Compound  System  Method  Remark  Result
breaking of the Ga-As bond in a cluster model of GaAs, GaCl2(H2O)-AsH2, on reaction with H3PO4 in the aqueous phase  3 further explicit waters, etchant at 1 mol/L, a path on which the metal first binds the new group  LC-ωPBE-D3(BJ)/SMD//B3LYP-D4  this method missed its lab check; the change with temperature is unreliable; the metal has fewer neighbors than in many solids, so may react far more easily than its film; the metal may hold too few waters; ωB97M-V's barriers on metals are below measured ones  log10 of the Eyring rate per bond in s⁻¹ (80 °C, 1 mol/L of etchant) 5.1; log10 of the Eyring rate per bond in s⁻¹ (160 °C, 1 mol/L of etchant) 4.6
organosilicate glass (SiCOH) with 25% of its bridges as Si-CH2-Si (Si32C16O48H32 model)  reaction Si-C + H2 → Si-H + H-C of one molecule with one Si-C bond, at one 1.87 Å bond picked for a low product, with the attacked Si bonded to 2 O and 2 C, and the leaving C to 2 H and 2 Si at angles of 107°, 111° and 116° to the bond, in the product  r2SCAN+rVV10  the glass is a bond-switching model  Bader charge of the attacked Si 3.01 e; Bader charge of the leaving C -0.82 e; Bader charge of the molecule's attacking H -0.68 e; Bader charge of the transferred H 0.03 e
a-In2O3  In atom (bonded to 5 O and 1 H; to 5 O without the defect; 2.23 Å from the defect) at interstitial H (charge -1; as H on metal; nearest metals In at 1.8 Å, In at 2.2 Å, In at 2.8 Å, In at 3.4 Å and In at 3.5 Å)  DFT-r2SCAN  not checked against measurements; a learned potential made the glass; usually not the lowest form at this charge; without the cell's charged background, about 0.2 eV higher per unit of positive charge; with the core hole its sign may differ  initial-state In 1s binding-energy shift (relative to its element's mean in the defect-free film) -0.24 eV; initial-state In 1s binding-energy shift (relative to the same atom without the defect) -0.08 eV
Al-terminated Al3Ti(110) slab with one S atom substituted for Al in its uppermost atomic plane  -  RPBE on rescaled rev-vdW-DF2 geometries  the same calculation in rev-vdW-DF2 missed its lab check on pure metals; reference state: not fully relaxed  segregation energy (from the like site 5.4 Å deep, negative if this site is favored) -1.36 eV